DFT results

Q: What does r²SCAN give for Mn3Si [P63/mmc]?
A: The strain-induced net moment per magnetic atom at ε = 1% is 0.022 μB, the strain-induced magnetization at 1% strain is 15 mT and the stabilisation energy ΔE of the strain-free spin order versus the most favourable collinear order is 101.1 meV per magnetic atom.